DFT results

When In$_{2}$Ni$_{4}$YLa (P$\bar{6}$m2, no. 187) is calculated with r²SCAN+rVV10+SOC, the volume per atom is 18.4 Å^3/atom.
When InRh$_{2}$Mg (Fm$\bar{3}$m, no. 225) is calculated with PBEsol, the volume per atom is 15.4 Å^3/atom.
When LaKFr$_{2}$I$_{6}$ (Fm$\bar{3}$m, no. 225) is calculated with PET-MAD-S 1.6+D3(BJ) (machine-learned potential), the volume per atom is 53.9 Å^3/atom.
When ZrIn$_{2}$F$_{6}$ (P$\bar{3}$m1, no. 164) (-1.2% biaxial strain parallel to (0001)) is calculated with r²SCAN+rVV10, the volume per atom is 17.3 Å^3/atom.